Formula  Space group  Case  Method  Remark  Result
tetragonal SrGa3Al  I4mm  -  r²SCAN  -  ρλ figure of merit for c-axis transport 56.72 10⁻¹⁶ Ω m²
tetragonal Mo4CuGa  I422  on the lattice of Ta4CuGa  r²SCAN  -  ρλ figure of merit for c-axis transport 19.84 10⁻¹⁶ Ω m²
tetragonal Al2Pt  I4/mcm  on the lattice of Al2Cu  r²SCAN  -  ρλ figure of merit for c-axis transport 11.90 10⁻¹⁶ Ω m²
tetragonal BaAg2As2  P4/mmm  -  r²SCAN  -  ρλ figure of merit for c-axis transport 9.064 10⁻¹⁶ Ω m²
tetragonal lanthanum digermanide  I4_1/amd  on the lattice of LaSi2  PBEsol  -  ρλ figure of merit for c-axis transport 12.88 10⁻¹⁶ Ω m²
LaCu4  I4/mmm  -  PBEsol  -  ρλ figure of merit for c-axis transport 15.22 10⁻¹⁶ Ω m²
tetragonal CaLu2AlO  P4/mmm  -  r²SCAN  -  ρλ figure of merit for c-axis transport 20.87 10⁻¹⁶ Ω m²
hexagonal WSn  P6/mmm  -  PBEsol  -  ρλ figure of merit for c-axis transport 8.811 10⁻¹⁶ Ω m²
tetragonal Sc3AgIn2  P4/mmm  -  PBEsol  -  ρλ figure of merit for c-axis transport 15.58 10⁻¹⁶ Ω m²
VNb2CN2  I4/mmm  on the lattice of TiNb2CN2  PBEsol  -  ρλ figure of merit for c-axis transport 12.93 10⁻¹⁶ Ω m²
tetragonal Sr2PdAgN  P4/mmm  -  PBEsol  -  ρλ figure of merit for c-axis transport 13.87 10⁻¹⁶ Ω m²; Poisson's ratio (Voigt–Reuss–Hill average) 0.286; longitudinal wave speed c_L in a polycrystal 4.194 km s⁻¹; polycrystalline transverse sound velocity 2.297 km s⁻¹; Θ_D (elastic) 273.0 K
trigonal Ti2RhAl3  P3m1  -  r²SCAN  doubtful  ρλ figure of merit for c-axis transport 135.1 10⁻¹⁶ Ω m²
YNiZn4  P-6m2  -  r²SCAN  -  ρλ figure of merit for c-axis transport 9.979 10⁻¹⁶ Ω m²
tetragonal CaPtCuGe2  I-4m2  -  r²SCAN  -  ρλ figure of merit for c-axis transport 11.62 10⁻¹⁶ Ω m²
trigonal LaHfNi2Ge2  P-3m1  on the lattice of LaTiNi2Ge2  r²SCAN  -  ρλ figure of merit for c-axis transport 16.26 10⁻¹⁶ Ω m²
hexagonal HfAgIn  P6_3/mmc  -  r²SCAN  -  ρλ figure of merit for c-axis transport 5.401 10⁻¹⁶ Ω m²